Compound; Symmetry; System; Method; E_f [eV/atom]
Cd32GaSe8S24; Cm; no spin; r2SCAN+rVV10; -0.72